DFT results

1. pyrite-type copper diselenide: r²SCAN E_form -0.1 eV atom⁻¹ [experimental value: CuSe2 (phase not stated): formation enthalpy -10.3 kcal/mol (298 K)]
2. Mg4VO5 in I4/mmm: r2SCAN+U V/N 9 Å^3/atom